First-principles data

[r²SCAN] LiAlSe₂ (Pna2₁): hole mass (harmonic mean over directions) = 0.759 m_e